Simulation summary

With OFR2, we obtain for Y2Si2O7 (Fd-3m) a directionally averaged hole effective mass (harmonic mean) of 1.492 m0.

With PBEsol, we obtain for wurtzite AlN (P63mc) a Hill shear modulus of 119.3 GPa, an isotropic Young's modulus in the Voigt–Reuss–Hill (VRH) scheme of 299.0 GPa, a single-crystal elastic constant C11 of 379.9 GPa, a single-crystal elastic constant C12 of 137.2 GPa and a single-crystal elastic constant C13 of 107.2 GPa. In the lab, it shows a shear modulus of 128 GPa (isotropic average), a Young's modulus of 300 GPa (technical ceramic, density 3.0 g/cm3), a C11 of 410 GPa (wurtzite, 300 K), a C12 of 149 GPa (wurtzite, 298 K) and a C13 of 99 GPa (wurtzite, 298 K).